{"compound": "Zn7CdS4Se3Te", "space_group": "Pm", "method": "DFT (PBEsol)", "remark": "doubtful: it includes the strain energy of another functional's geometry", "ΔH_f [eV per atom]": -0.61}